Simulation summary

| Formula | Symmetry | Case | Method | Density of states within about 0.2 eV of the Fermi level [states/eV per atom] | Spin polarisation near the Fermi level [%] | Largest spin moment on one atom [μB] |
|---|---|---|---|---|---|---|
| Fe9Ge | C2/m | (010) surface, 4.0 Å film | GGA-PBEsol | 1.136 | -48.15 | 2.639 |